{"compound": "ZrO₂", "space_group": "Pbcn", "method": "LDA", "harmonic mean of the directional hole effective masses [m_0]": 2.378}
{"compound": "Cs2Pb2Cl3I3", "space_group": "P-4m2", "method": "r2SCAN+rVV10", "harmonic mean of the directional hole effective masses [m_0]": 0.202}